Task: estimate the B3LYP+SOC result for BeCdS4Zn2 in I-42m, No. 121.
Answer: calculated band gap 3.58 eV

In the lab, unstrained LiNbO3 (R3c) shows an optical gap of 3.8 eV (single crystal, onset of fundamental absorption, approximate).
Task: estimate the GW (G0W0 from HSE06) result for ferroelectric LiNbO3 in R3c (-1% biaxial strain in the (11-20) plane).
Answer: calculated band gap 5.67 eV